hybrid DFT (HSE06) run on Bi2Sb2Se3Te3 (Cm), +2.25% [001]/[010] shear strain (remark: doubtful: the step to a band edge, which was taken from another method's bands, may not hold here) finished: calculated energy band gap = 0.00 eV